palladium zirconium antimonide PdZrSb2 (P4/nmm, no. 129); HSE06 hybrid DFT (remark: doubtful: it includes the strain energy of another functional's geometry); formation energy: -0.71 eV/atom
I2Pb3S2 (C2/m, no. 12); HSE06 hybrid DFT; formation energy: -0.67 eV/atom
Ge3Si2Sn (C2/m, no. 12); r2SCAN meta-GGA; formation energy: 0.08 eV/atom
hafnium cobalt silicide Hf3Co4Si4 (Immm, no. 71); r2SCAN meta-GGA; formation energy: -0.76 eV/atom
lanthanum rhodium germanide LaRhGe (I41md, no. 109); r2SCAN+D3(BJ)-ATM+SOC (remark: doubtful: it includes the strain energy of another functional's geometry); formation energy: -0.97 eV/atom
zirconium titanium nitride ZrTiN (Pmmn, no. 59); r2SCAN meta-GGA; formation energy: -1.36 eV/atom
intermetallic Ta2Co2Al (P4/mbm, no. 127); DFT (PBEsol); formation energy: -0.32 eV/atom
AsBiK6 (P-6m2, no. 187); PET-OMat-S (machine-learned potential); formation energy: -0.34 eV/atom
hafnium telluride HfTe4 (P4/mcc, no. 124); r2SCAN meta-GGA; formation energy: -0.58 eV/atom
intermetallic Ir5ZnAl4 (P4/mmm, no. 123); rev-vdW-DF2 (remark: doubtful: it includes the strain energy of another functional's geometry); formation energy: -0.76 eV/atom
Ta2VMn3 (P63/mmc); rSCAN (remark: doubtful: it includes the strain energy of another functional's geometry); formation energy: -0.14 eV/atom
LuS2 (P21/c); SevenNet-0 (machine-learned potential); formation energy: -1.64 eV/atom
intermetallic VPd5 (Cmmm, no. 65); r2SCAN meta-GGA; formation energy: -0.23 eV/atom
intermetallic PtCu3Al4 (Im-3m, no. 229); HSE06 hybrid DFT (remark: doubtful: it includes the strain energy of another functional's geometry); formation energy: -0.45 eV/atom
Al3GaPd2Pt2Zr4 (Imm2, no. 44); HSE06 hybrid DFT (remark: doubtful: it includes the strain energy of another functional's geometry); formation energy: -0.96 eV/atom
Bi2SSb2Te5 (P2/m, no. 10); DFT-LDA (remark: doubtful: it includes the strain energy of another functional's geometry); formation energy: -0.17 eV/atom